Simulation summary

Q: What does r2SCAN+rVV10 give for a neutral Mg vacancy (next to 4 S) in Mg3Cd3S5Te (Cm) (36-atom cell) (remark: doubtful: the moment doesn't fit the electron count, so bands are partly filled on this k-mesh)?
A: The net spin moment of the cell is 1 μB and the largest spin moment on one atom is 0.302 μB.

Q: What does GGA-PBEsol give for N substituting for O in SrCa2TeO6 (R-3) (1 in 18)?
A: The net spin moment of the cell is 1 μB and the largest spin moment on one atom is 0.638 μB.